- cubic Ni₃Si [Pm3̄m], Brᵢ, most stable site, Br takes a site of Si and pushes that atom out, Br next to 10 Ni, one Si atom moved from its own site to a site of Ni, host Ni displaced off the lattice sites, Br taken from Br2 gas: DFT (r2SCAN) (remark: not checked against measurements; the small cell strains the interstitial, raising its energy) dissolution energy neglecting zero-point vibrations 7.76 eV, dissolution energy including zero-point vibrational energy 7.78 eV
- MoN [Pnma], interstitial Fe: DFT (r2SCAN) (remark: not checked against measurements; the perfect host can distort, which makes this less sure) dissolution energy of Fe, referenced to bulk Fe 4.36 eV
- trigonal Ta₂C [P3̄m1], O trapped at a vacancy of Ta, O next to 5 Ta and 1 C, host C displaced off the lattice sites, including the vacancy's formation, O taken from O2 gas, removed Ta referred to the pure element: PBEsol on rescaled r2SCAN geometries (remark: not checked against measurements) dissolution energy neglecting zero-point vibrations 1.70 eV, solution energy including r2SCAN zero-point energy 1.73 eV
- hexagonal HfB₂ [P6/mmm], Y_{Hf}, rich limits set by the pure elements or spontaneous vacancies, ignoring other compounds: DFT (r2SCAN) (remark: not checked against measurements; may not be converged with the cell's size) Y impurity formation energy in the Hf-rich limit, referenced to bulk Y 1.29 eV, Y impurity formation energy in the B-rich limit, referenced to bulk Y -1.92 eV
- interstitial La in amorphous Cu₅₀Ta₅₀, relaxed from the largest voids, mean over sites: PBEsol on r2SCAN geometries (remark: not checked against measurements; a learned potential made the glass) heat of solution relative to bulk La 1.69 eV
- titanium diboride [P6/mmm], substitutional K impurity at the Ti site: RPBE on r2SCAN geometries (remark: not checked against measurements; may not be converged with the cell's size) solution energy of K relative to bulk K and bulk Ti 9.47 eV
- tetragonal Al₃Ru₂ [I4/mmm], B trapped at a vacancy of Ru, B next to 4 Ru and 1 Al, one Al atom moved from its own site to a site of Ru, including the vacancy's formation, B taken from α-rhombohedral B, removed Ru referred to the pure element: r2SCAN+rVV10 on rescaled r2SCAN geometries (remark: not checked against measurements) dissolution energy neglecting zero-point vibrations 2.36 eV
- orthorhombic Mo₂C [Pbcn], Clᵢ, most stable site, Cl next to 6 Mo and 3 C, host C displaced off the lattice sites, Cl taken from HCl with release of H2: DFT (r2SCAN) (remark: not checked against measurements; the lowest interstitial has a host atom off its site, which may take a high barrier to reach; in the undisturbed crystal it would dissolve less, bind to vacancies more strongly and perhaps move faster) dissolution energy neglecting zero-point vibrations 5.85 eV, dissolution energy including zero-point vibrational energy 5.87 eV
- hexagonal AlV₂C [P6₃/mmc], Mn_{Al}: DFT (r2SCAN) (remark: not checked against measurements) solution energy of Mn relative to bulk Mn and bulk Al 0.79 eV
- hexagonal NbSi₂ [P6₂22], Na_{Nb}: RPBE on r2SCAN geometries (remark: not checked against measurements) solution energy of Na relative to bulk Na and bulk Nb 4.14 eV
- extra cobalt atom in phosphosilicate glass with a 1:8 P-to-Si ratio, charge 0, mean over cells' lowest sites: r2SCAN+rVV10 on r2SCAN geometries (remark: not checked against measurements; the glass is a bond-switching model) heat of solution relative to bulk Co 2.39 eV, E_sol vs. isolated Co atom -2.50 eV
- cubic Au [Fm3̄m], Ag_{Au}: PBEsol on r2SCAN geometries (remark: not checked against measurements) dissolution energy of Ag, referenced to bulk Ag -0.17 eV